PdAuAg6 (space group P-6m2), neutral silver-site vacancy (VAg) (site 2 of 2), 24-atom simulation cell
functional: HSE06 hybrid DFT
density of electronic states g(E) within roughly 0.4 eV on either side of the Fermi level: 0.243 states/eV per atom

kesterite Cu2ZnSnSe4 (space group I-4), substitutional iodine on the selenium site (ISe), 1 out of 20
functional: DFT-LDA
remark: doubtful
net μ_spin per cell: 0.002 μ_B
max. atomic spin moment m_s: 0.000 μ_B

Rh2Ir3Pt3 (space group C222)
functional: r2SCAN meta-GGA
compression modulus: 315 GPa

CuAl5 (space group Pmmm), (110) surface plane, thickness t = 4.5 Å
functional: HSE06 hybrid DFT
remark: doubtful
density of electronic states g(E) within roughly 0.2 eV on either side of the Fermi level: 0.350 states/eV per atom

K2Ag2GeS4 (space group Fddd), (001) surface plane, thickness t = 10.4 Å
functional: DFT-LDA
remark: doubtful: it includes the strain energy of another functional's geometry
surface energy per unit area: 0.30 J/m²

Mg3BN3 (space group P4/mmm), substitutional lithium on the magnesium site (LiMg) (4-fold site), 1 out of 24
functional: r2SCAN meta-GGA
remark: doubtful
net μ_spin per cell: 0.115 μ_B
max. atomic spin moment m_s: 0.017 μ_B

PtPd5GeSi2 (space group Amm2)
functional: DFT (PBEsol)
Debye temperature (elastic): 301.0 K

Pd7InGe2 (space group I4/mmm), (100) surface plane, thickness t = 6.0 Å
functional: rev-vdW-DF2
remark: doubtful
density of electronic states g(E) within roughly 0.2 eV on either side of the Fermi level: 0.385 states/eV per atom